Calculated properties

r²SCAN+rVV10 predicts that bare 2×2-reconstructed Si(111) containing adatoms and rest atoms, following chlorine adsorption to 1.3 × 10¹⁴ cm⁻² (in-plane supercell area: 1.53 nm2) (remark: from a provisional projection) has a pre-modification mean ICOHP of the Si-Si back bonds that survive, at surface Si that becomes bonded to 1 added Cl of -5.51 eV and a final-state average ICOHP of the unbroken back bonds to Si of surface Si atoms having 1 added Cl neighbors of -5.66 eV.